DFT results

With PBEsol ΔSCF on r2SCAN geometries, we obtain for an O atom (bonded to 1 Ti at 2.08 Å and 3 Hf at 2.19 to 2.25 Å; 2.8 Å from the defect's centre; 2.1 Å into the monoclinic HfO2(010) from the electrode's outer plane) at an O vacancy (2.0 Å into the monoclinic HfO2(010) from the electrode's outer plane) in a stack of metal-insulator-metal stack of monoclinic (010) HfO2 with (001) TiN electrodes and an additional oxygen dose of 3.7 × 10¹⁴ atoms/cm² (remark: atoms' shifts narrowly missed their lab check; one small model of the interface; includes a wider rearrangement of the stack; atoms move off their sites; the defect has rebonded away from its first site) a ΔEB(O 1s) relative to the same atom in the defect-free system of 0.33 eV, an O 1s ΔBE, initial-state part (with defect minus without, same atom) of 0.24 eV and a final-state contribution to the O 1s core-level shift relative to the same atom without the defect of 0.09 eV. Calculations on interstitial H near the interface of amorphous HfO2 on amorphous InGaZn4O7 (4.7 Å into the amorphous HfO2 from interface 1, bonded to 1 O at charge +1, bonded to 3 Hf at charge -1, Fermi level at the VBM of amorphous InGaZn4O7, against H2 molecules) with DFT-HSE06 (remark: one site in one model; not checked against measurements) yield a formation energy, charge state +1 of -3.89 eV, a formation energy, charge state 0 of 2.83 eV and a formation energy, charge state -1 of 4.08 eV. Calculations on thermal atomic layer deposition of iridium on Ir(111) from IrCp(cod) followed by NH3 and then H2 (doses: 10 Pa for 2 s then 100 Pa for 10 s then 100 Pa for 10 s, with 5 s purges, cod: 1,5-cyclooctadiene) with a mean-field microkinetic model on r2SCAN+rVV10//rev-vdW-DF2 (worse than guessing on published processes) (remark: this model missed its lab check; the model has no sink for the precursor's carbon, so any that stays limits growth; no growth of Ir; that may be false, as this functional puts deposition too far uphill) yield a net Ir loading per cycle at T = 100 °C of 0.00 atoms/nm², a net Ir loading per cycle at T = 200 °C of 0.00 atoms/nm² and a net Ir loading per cycle at T = 300 °C of 0.13 atoms/nm². Calculations on the electron-impact fragmentation of IrClBr2 gas into the cation IrClBr⁺ and the atomic anion Br⁻ with ωB97M-V//ωB97X-D3(BJ) (remark: not checked against measurements; a ground state's spin is unsure) yield a thermochemical reaction threshold ΔE(0 K) of 8.49 eV. Calculations on TiCl4 adsorbed on W(110)-(2×1)-O with 0.5 ML O in threefold hollows (molecular adsorption, coverage 0.88 nm⁻²) with r2SCAN+rVV10 (remark: not checked against measurements; partly dissociated, with a bond stretched by over 18%; at best metastable, as a reacted form is lower in r2SCAN+rVV10) yield a ΔE_ads (negative means binding) of -1.64 eV. Calculations on an ordered monolayer of the carboxylic acid C12H22O2 (R-COOH → RCOO* + H*, R = undec-10-enyl, H* on a surface anion) on bare Cu2O(111) (4.84 molecules per nm², 3 per cell) with BEEF-vdW on rev-vdW-DF2 geometries (remark: not checked against measurements; a non-stoichiometric surface may be more stable; not every molecule is bonded to the surface; protons moved, so the layer isn't quite the equation's product; includes a rearrangement of the surface) yield a reaction energy per molecule relative to the uncoated surface and gas-phase molecules (negative = favorable) of -1.58 eV. Calculations on a Zn atom (bonded to 4 O; 3.10 Å from the defect) at an O vacancy (charge +2; the missing O was bonded to 2 In and 1 Zn; nearest metals In at 2.3 Å, In at 2.4 Å, Zn at 2.8 Å, In at 2.8 Å and In at 3.1 Å) in amorphous 2:1:2 indium-gallium-zinc oxide with DFT-r2SCAN (remark: such values missed their lab check; a learned potential made the glass) yield a ⁶⁷Zn quadrupolar coupling constant C_Q of 28.8 MHz and a ηQ of 0.21. Calculations on an O atom (bonded to 1 In and 2 Ga at 1.88 to 2.15 Å) in InGaZnO4 quenched into the amorphous state at 270 K ps⁻¹ (quenched structure 4, no defects) with r2SCAN with semicore states (remark: such values missed their lab check; a learned potential made the glass; the sign means little, as η is near 1) yield a NQCC C_Q for ¹⁷O of 5.31 MHz. Calculations on a substitutional Cu impurity at the Ta site in B-Ta2O5 (C2/c) with DFT-r2SCAN (remark: the spin is unsure) yield an unpaired electron count at charge +3 of 3, an unpaired electron count at charge +1 of 1, an unpaired electron count at charge -2 of 2, an unpaired electron count at charge -3 of 1, an unpaired electron count at charge -4 of 0.0 and an on-site magnetic moment of Cu in the +3 charge state, integrated over the PAW sphere of 0.91 μ_B. With r2SCAN+rVV10, we obtain for MoCl5 adsorbed on a full inhibitor layer of (dimethylamino)trimethylsilane (bound by SiMe3(NMe2) → SiC3H9* + C2H6N*; 1.3 per nm²), less one molecule per cell, on clean C54-TiSi2(001) (A = 1.57 nm² per cell) (remark: the inhibitors move aside, over an unknown barrier; the slab has a lower form) a nearest-neighbour distance from the molecule's Cl to surface Ti of 2.35 angstrom, a nearest-neighbour distance from the molecule's Mo to surface Si of 2.51 angstrom, a precursor Mo height relative to the top of the undisturbed layer (highest heavy atom) of -1.3 angstrom and a net molecular charge in the adsorbed state (Bader partitioning) of -1.96 e. Calculations on a substitutional Er impurity at the Ga site in wurtzite GaN with r2SCAN with HSE06 band edges yield a sole stable charge state of 0.00 e. Calculations on a C atom (bonded to H, 2 C and Ru; C-C 1.43 Å, C-Ru 2.19 Å; one of 2 alike) of gaseous (2,4-dimethylpentadienyl)(ethylcyclopentadienyl)ruthenium (Ru(EtCp)(dmpd)) (isolated-molecule calculation) with r2SCAN+rVV10 yield a d(C–H) of 1.08 angstrom. Calculations on the MnP-type NiSi(010) / about 10 Å of melt-quenched TaN / MnP-type NiSi(010) junction (lowest-energy structure of 3 small-cell samples, stack written from bottom to top, close-packed directions parallel) with LAK + Landauer transport (remark: the same calculation in r2SCAN missed its lab check on sharp joins of pure metals; a learned potential made the glass) yield an area-specific resistance of 5.85 fΩ m², a mean electron reflection probability of 76.7 % and a Landauer conductance per unit area of 0.1311 ×10¹⁵ S/m². With harmonic transition-state theory on r2SCAN+rVV10//rev-vdW-DF2, we obtain for loss of one Cl atom from adsorbed MoOCl4 to the surface, forming MoOCl3* and Cl*, on Si-terminated Mo3Si(110) (remark: the same calculation in rev-vdW-DF2 missed its lab check on barriers) a base-10 logarithm of the forward reaction rate constant in s⁻¹ at 200 °C of 12.0, a base-10 logarithm of the forward reaction rate constant in s⁻¹ at 300 °C of 12.1, a base-10 logarithm of the forward reaction rate constant in s⁻¹ at 400 °C of 12.2, a base-10 logarithm of the per-site reverse rate constant in s⁻¹ at 300 °C and unit coverages of 8.1 and a log10 of the reactive sticking coefficient at 300 °C of 0.0. With DD-RSH-CAM, we obtain for Ge on Ga's site in α-Ga2O3 (R-3c) (remark: this method missed its lab check) a q_max (stable charge states) of 1 e and a lowest stable charge state of 0.00 e. Calculations on an In atom (bonded to 6 O at 2.19 to 2.32 Å) in non-crystalline In2O3 (quenched structure 4, no defects) with r2SCAN with semicore states (remark: such values missed their lab check, which had only other elements; a learned potential made the glass) yield a ¹¹⁵In quadrupolar coupling constant C_Q of 98 MHz. With DFT-r2SCAN, we obtain for interstitial C near the interface of SiO2 on 4H-SiC(11-20) (6.4 Å into the 4H-SiC from interface 1, bonded to 1 C + 2 Si at charge +2, bonded to 1 C + 3 Si at charge -2) (remark: one site in one model; shallow levels aren't counted) a favored charge state with the Fermi energy at the 4H-SiC VBM of 2 e and a stable charge state at the CBM of 4H-SiC of -2 e. Calculations on a free pair of neutral manganese and iridium atoms (state: lowest found, ratio: interaction energy / unscreened nuclear repulsion energy) with scalar-relativistic r2SCAN (remark: not checked against measurements) yield a screening function at an interatomic distance of 0.7 Å of 0.0179, a screening function at an interatomic distance of 0.8 Å of 0.0115 and a screening function at an interatomic distance of 0.9 Å of 0.00751. Calculations on the gas-phase dissociation Ru(dmbd)(CO)2⁻ → Ru(CO)2⁻ + dmbd (dmbd: 2,3-dimethylbutadiene) with ωB97M-V//ωB97X-D3(BJ) (remark: not checked against measurements) yield an energy change on dissociation at 0 K of 2.72 eV. Calculations on a substitutional B impurity at the N site in alpha-Si3N4 (P31c) (2a site, CN = 3 (Si), d_avg = 1.73 Å) with DFT-r2SCAN yield a nearest-neighbor B-N distance (charge state +2) of 1.58 angstrom, a magnitude of the B displacement from its lattice site for defect charge +2 of 0.80 angstrom, a nearest-neighbor B-N distance (charge state +1) of 1.64 angstrom, a magnitude of the B displacement from its lattice site for defect charge +1 of 0.71 angstrom, a nearest-neighbor B-N distance (charge state 0) of 1.72 angstrom and a magnitude of the B displacement from its lattice site for defect charge 0 of 0.62 angstrom. Calculations on a near-interface N dangling bond back-bonded to two Ga and one Al for Si3N4 on polar Al0.25Ga0.75N faces (1.0 Å into the Al0.25Ga0.75N from interface 2, the N face, (000-1), of Al0.25Ga0.75N against Si3N4, total charge 0, reaction: N-H + H′2 → N-H′ + HH′) with RPBE (remark: one path at one site in one model; an end point may not be fully relaxed; the path dips below its end; not checked against measurements) yield an energy of the reaction end point, taking the isolated charge-neutral passivated site plus H2(g) as zero of 1.22 eV. Calculations on the etch step *TiBr + HBr(g) → *TiBr-Br + H (on 1 O) (HBr splitting its H-Br bond; once the site has reacted with 1 HBr) on clean (110) facet of rutile-structured TiO2 (surface area of 1.15 nm² per cell) with RPBE//r2SCAN+rVV10 (remark: not checked against measurements; a barrierless path may exist; a higher saddle may lie on the way; a lower path may exist; other bonds change too; sensitive to the slab's thickness; the product isn't quite the equation's; the saddle covers only a later part of the step; the saddle covers only part of the step) yield a reverse activation energy of 0.14 eV. Calculations on an O atom (bonded to 1 In, 1 Ga and 1 Zn at 1.86 to 2.16 Å) in amorphous In-Ga-Zn oxide (In:Ga:Zn = 3:1:2) (defect-free, quenched sample 3) with DFT-r2SCAN (remark: such values missed their lab check; a learned potential made the glass) yield a NQCC C_Q for ¹⁷O of 2.76 MHz and a ηQ of 0.79. Calculations on an H atom (neighbours In at 2.02 Å (which has 5 O), In at 2.14 Å (5 O), In at 2.30 Å (5 O); nearest O at 2.47 and 2.59 Å) at an O vacancy holding one H (charge +1; as H on metal; the missing O was bonded to 3 In and 1 Ga; nearest metals In at 2.2 Å, In at 2.2 Å, In at 2.3 Å, Ga at 2.4 Å and In at 3.1 Å) in amorphous 4:1:1 indium-gallium-zinc oxide with HSE06 on r2SCAN geometries (remark: such values missed their lab check, which had only other elements; a learned potential made the glass) yield a ²H quadrupole coupling C_Q (eQV_zz/h) of 0.025 MHz and a ηQ of 0.51. With LDA on r2SCAN+rVV10 geometries, we obtain for a slab model of the monoclinic HfO2 (011) surface (P21/c, free-standing, 8 cation layers) (HCl coverage of 3 per 37 Å² on each side) (remark: not checked against measurements; some molecules are loosely bound and turn easily; sensitive to the arrangement of H) a magnitude of the vacuum-level offset between the two faces of 0.00 eV. With r2SCAN ΔSCF on r2SCAN+rVV10 geometries, we obtain for an O atom (in C9H17HfN2O3; bonded to 2 O) of the adsorbed product of the step O-Hf(C5H5)(NMe2)2* + O3 → O-Hf(C5H5)(NMe2)(NMeCH2-OOOH)* (earlier: HfCp(NMe2)3 binds at O-H and loses NMe2 as HNMe2) on α-cristobalite SiO2(101) with 4.9 single silanols per nm² (coverage 0.61 per nm²) (remark: its lab check passed, but had no case like this; the product may have lower forms) an initial-state O 1s chemical shift referenced to the substrate signal of 3.18 eV. With DFT-r2SCAN, we obtain for an O atom (bonded to 1 Ga and 2 Zn; to 1 Ga and 3 Zn without the defect; 3.98 Å from the defect) at interstitial H (charge +1; as a hydroxyl; nearest metals Zn at 2.5 Å, Zn at 2.7 Å, Zn at 2.8 Å, Ga at 2.8 Å and Ga at 3.1 Å) in amorphous ternary oxide containing gallium and zinc in a mole ratio of 1 to 2 (remark: not checked against measurements; a learned potential made the glass; includes a lasting rearrangement of the glass; without the cell's charged background, about 0.2 eV higher per unit of positive charge; with the core hole its sign may differ) an initial-state ΔBE(O 1s) vs. the O mean in the defect-free film of 0.30 eV and a ΔEB(O 1s, initial state) with respect to the same site in the defect-free cell of -0.05 eV. Calculations on the gas-phase dissociation SnMeI⁺ → SnI⁺ + CH3 with ωB97M-V//ωB97X-D3(BJ) (remark: not checked against measurements) yield an energy change on dissociation at 0 K of 1.06 eV. Calculations on ethanol adsorbed on model native oxide of W: a-WO3, 4.1 OH nm⁻² (supercell area 1.46 nm², p_gas = 10 Pa) with transition-state theory on rev-vdW-DF2//r2SCAN+rVV10 (remark: not checked against measurements; one patch of a glass that a learned potential made) yield a log10 of the equilibrium fractional coverage by the intact molecule at 250 °C, ignoring reactions of -5.9. With r2SCAN-D4//ωB97X-D3(BJ), we obtain for the gas-phase dissociative electron attachment e⁻ + EtPO3H2 → CH3CH2PO2OH + H⁻ (parent molecule: ethylphosphonic acid) (remark: not checked against measurements) a thermochemical reaction threshold ΔE(0 K) of 3.75 eV. Calculations on the reaction CHOH* → COH* + H* on Al-terminated θ-CuAl2(001) with RPBE//rev-vdW-DF2 yield a forward activation barrier from the adsorbed reactant of 1.67 eV. Calculations on SiHCH2CHCH2 adsorbed on Ni-terminated δ-Ni2Si(100) (axes b < a < c) with RPBE//rev-vdW-DF2 (remark: the same calculation in rev-vdW-DF2 missed its lab check) yield a formation energy referenced to gas-phase CH4, SiH4 and H2 of 2.30 eV.